{"formula": "H-covered Si(110) surface, apart from the reacting sites", "case": "reaction Cl* + H* → HCl(g) (recombinative desorption) at two top atoms that surface each other across a trough (Si-Cl and Si-H), 1.25 nm² surface cell", "xc": "r2SCAN+rVV10", "zero-point energy difference between transition state and initial state [eV]": -0.13, "zero-point correction to ΔE_rxn, to the separated products [eV]": -0.08}
{"formula": "α-quartz SiO2(10-10) with 7.6 vicinal silanols per nm²", "case": "etch step (*O)3Si(OH) + HCl(g) → (*O)3SiCl + H2O(g) (HCl replacing OH), 1.31 nm² surface cell", "xc": "r2SCAN+rVV10", "zero-point energy term ΔZPE in the reaction barrier from the adsorbed state [eV]": 0.08, "zero-point energy correction to the TS energy with respect to the isolated reactants [eV]": 0.14, "zero-point vibrational energy (ZPVE) correction to the pre-reaction adsorption energy [eV]": 0.06, "change in zero-point energy from isolated reactants to isolated products [eV]": 0.03}